{"formula": "As2 Sr3", "sg": "P-3m1", "case": "no spin", "xc": "r2SCAN", "calculated lowest direct bandgap [eV]": 1.58}
{"formula": "Cu2 Mo1 O6 Pt1", "sg": "P2/c", "case": "no spin", "xc": "r2SCAN", "calculated lowest direct bandgap [eV]": 1.43}